Computed values

With MACE-MPA-0 (machine-learned potential), we obtain for monoclinic In2Ga2S5Se (C2, no. 5) (-3% strain applied along the [100] axis) a lowest optical phonon at the zone centre (negative if imaginary) of 43.06 cm⁻¹.
Calculations on orthorhombic HfCuPtPd (Pmmm, no. 47) with SevenNet-l3i5 (machine-learned potential) yield a bulk modulus of 183 GPa.
Calculations on hexagonal HfIrGe (P-6m2, no. 187) with rSCAN yield a volume of 16.4 Å³ per atom.
Calculations on orthorhombic La2Cu4Zn3Hg (C222, no. 21) with DFT-r2SCAN yield a volume of 18.8 Å³ per atom.